According to DFT-r2SCAN, BeMo2O7 [C2] has a mean atomic volume of 14.6 Å³ per atom. At the DFT-r2SCAN level, KMoO₂(AsO₄) [Fddd, No. 70] shows a magnetic moment per atom of 0.00 μB/atom. At the DFT-r2SCAN level, Zr2Se2S [C2/m] shows a density ρ of 5.56 g cm⁻³, a decomposition energy (negative if stable) of 20 meV/atom, a cohesive energy of 5.55 eV per atom and a N(EF) of 0.50 per eV per atom. According to DFT-r2SCAN, AlNbO4 [P2/c] has a formation energy of -3.08 eV per atom. According to DFT-r2SCAN, Ni₃Tl₂S₂ [R-3m, No. 166] (remark: the magnetic order is undecided) has a magnetic moment per atom of 0.06 μB/atom. At the DFT-r2SCAN level, ordered ZnTe₀.₅Se₀.₅ [R3m, No. 160] shows an ε∞ of 7.22. At the r²SCAN with independent particles and HSE06's gap level, In₂W₂O₇ [P-1, No. 2] shows an ε∞ (IPA) of 5.99, a spread of the absorption onset energy E_onset between polarisations of 0.14 eV, a photovoltaic efficiency limit for an absorber thickness of 500 nm of 25.2 % and an absorption coefficient at 589 nm of 17.23 per μm. At the r²SCAN, harmonic level, K₂BaBiH [P4/mmm, No. 123] (element: Ba) shows a lowest ω_opt(Γ) (r2SCAN, negative if imaginary) of 53 cm-1, a highest Γ-point phonon frequency without LO-TO splitting (r2SCAN) of 749 cm-1, a softest cell-doubling zone-boundary phonon in r2SCAN (imaginary frequencies given as negative) of -25 cm-1, a max. imag. phonon freq. (r2SCAN, listed as negative, 0 if none) of -25 cm-1 and a maximum phonon frequency (r2SCAN) of 825 cm-1. According to PBE with spin-orbit coupling, by independent particles and with the shift to r²SCAN+rVV10's gap, at long wavelengths, germanium selenide (GeSe) [Cmcm, No. 63] (gap: own, wavelength: 589, thickness: 500) has an index of refraction n(λ → ∞) at the independent-particle level with spin-orbit effects of 5.44 and a static-limit birefringence Δn(0) at the independent-particle level (SOC included) of 2.389. According to DFT-r2SCAN, Zn₂(BF₄)As [P2₁2₁2₁, No. 19] has a magnetic moment per atom of 0.00 μB/atom. At the DFT-PBEsol level, Ba2HfTiO6 [Fm-3m] (remark: without LO-TO splitting) shows a highest optical phonon frequency at Γ of 784 cm-1. At the DFT-PBE level, Li2MgPt [Fm-3m] shows a density ρ of 6.56 g cm⁻³, a decomposition energy (negative if stable) of 64 meV/atom, a cohesive energy of 3.03 eV per atom and a N(EF) of 0.33 per eV per atom. At the DFT-PBEsol level, sodium hexafluoroantimonate (NaSbF₆) [P312, No. 149] shows a density ρ of 3.50 g cm⁻³. According to DFT-r2SCAN, Th₄ReAu [I422, No. 97] has a mean atomic volume of 26.9 Å³ per atom. At the DFT-r2SCAN level, silver tricyanomethanide (AgC₄N₃) [P2₁/m, No. 11] shows an ε∞ of 3.36. According to DFT-r2SCAN, CuNiS₄ [P2₁/c, No. 14] has a formation energy of -0.30 eV per atom.